Simulation summary

compound  space group  case  method  remark  result
VWGeSi3  Amm2  neutral Ge-on-Si antisite (next to 3 Ge, 2 Si, 2 V and 3 W), 36-atom cell  DFT-HSE06  -  density of states within about 0.4 eV of the Fermi level 0.269 states/eV per atom
BaLaTi2O6  P4/mmm  -  MVS  -  density of states within about 0.4 eV of the Fermi level 0.271 states/eV per atom
LaYAgCu  P4mm  -  vdW-DF2  -  density of states within about 0.4 eV of the Fermi level 0.978 states/eV per atom
Sc2Cd  Fmmm  -  r2SCAN-L  -  density of states within about 0.4 eV of the Fermi level 1.273 states/eV per atom
LaZn5Ga2  Immm  substitutional Al on the Ga site (AlGa), 1 out of 8  DFT-r2SCAN  -  density of states within about 0.4 eV of the Fermi level 0.267 states/eV per atom
Mg4IrPtAl2  P-6m2  substitutional Ca on the Mg site (CaMg) (next to 3 Al, 3 Ir, 4 Mg and 1 Pt), 1 out of 16  DFT-PBEsol  -  density of states within about 0.4 eV of the Fermi level 0.433 states/eV per atom
InSb2Se  -  neutral Se-on-In antisite in a sheet, 36-atom cell  DFT-r2SCAN  -  density of states within about 0.4 eV of the Fermi level 0.368 states/eV per atom
Ni2InBi  P-6m2  substitutional Sn on the Bi site (SnBi) (site 1 of 2), 1 out of 9  DFT (LDA)  -  density of states within about 0.4 eV of the Fermi level 0.654 states/eV per atom
Ti4MoC4N  R-3m  substitutional O on the N site (ON), 1 out of 4  DFT-r2SCAN  -  density of states within about 0.4 eV of the Fermi level 0.352 states/eV per atom
Chevrel-phase YMo6S8  R-3  neutral Y interstitial, 30-atom cell  GFN1-xTB (tight binding)  doubtful: the average over energy may be far from the value at the Fermi level itself, and can even change the other way  density of states within about 0.4 eV of the Fermi level 0.340 states/eV per atom
TiTa2Mo6  P-31m  Ag substituting for Mo, 1 in 18  TM  -  density of states within about 0.4 eV of the Fermi level 0.759 states/eV per atom
Zn2Mo3O8  P6_3mc  substitutional Pb on the Zn site (PbZn) (6-fold site), 1 out of 4  DFT-PBEsol  doubtful: this method may have relaxed the cell to another structure than the given one  density of states within about 0.4 eV of the Fermi level 0.099 states/eV per atom
Ag2MnSbSe4  Pmn2_1  substitutional Bi on the Se site (BiSe) (site 1 of 3), 6.25% Bi-doped  DFT-r2SCAN  -  density of states within about 0.4 eV of the Fermi level 0.245 states/eV per atom; spin polarisation near the Fermi level 49.84 %; net spin moment of the cell 16.15 μB; largest spin moment on one atom 4.145 μB
NbWGe2Si2  P4mm  neutral Si vacancy (VSi) (next to 1 Ge, 1 Nb, 4 Si and 4 W), supercell of 24 atoms  DFT-PBEsol  -  density of states within about 0.4 eV of the Fermi level 0.392 states/eV per atom
Ca3Au4Zn7  P-1  neutral Zn on the Au site (ZnAu) (5-fold site), supercell of 28 atoms  DFT-PBEsol  -  density of states within about 0.4 eV of the Fermi level 0.412 states/eV per atom
Ti2Sn2SSe7  P1  neutral Se vacancy (VSe) (site 4 of 5), supercell of 36 atoms  mBEEF  -  density of states within about 0.4 eV of the Fermi level 0.236 states/eV per atom
V3Ta2NbC6  P4mm  neutral Ta vacancy (Vac_Ta) (site 2 of 2), supercell of 48 atoms  DFT-HSE06  -  density of states within about 0.4 eV of the Fermi level 0.348 states/eV per atom
InGaAlSb3  Amm2  -  r2SCAN+rVV10  -  density of states within about 0.4 eV of the Fermi level 0.315 states/eV per atom
MnWN2  P63/mmc  -  DFT-HSE06  -  density of states within about 0.4 eV of the Fermi level 0.108 states/eV per atom; spin polarisation near the Fermi level 14.54 %; largest spin moment on one atom 4.101 μB
Ca3FeN3  P63/m  neutral Ca interstitial, 28-atom cell  DFT-HSE06  -  density of states within about 0.4 eV of the Fermi level 0.111 states/eV per atom; net spin moment of the cell 0.000 μB; largest spin moment on one atom 3.192 μB
Ca6LaTe8  I4/mmm  neutral H interstitial, 30-atom cell  r2SCAN+SOC  -  density of states within about 0.4 eV of the Fermi level 0.247 states/eV per atom
HfWSi  Pnma  substitutional In on the Si site (InSi), 1 out of 8  r2SCAN+rVV10  -  density of states within about 0.4 eV of the Fermi level 0.338 states/eV per atom
Ti3Nb3Al10  Cmmm  -  DFT-PBEsol  -  density of states within about 0.4 eV of the Fermi level 0.538 states/eV per atom
ZrNbV4  F-43m  substitutional Sc on the Zr site (Sc_Zr), 1 out of 4  DFT-r2SCAN  -  density of states within about 0.4 eV of the Fermi level 1.671 states/eV per atom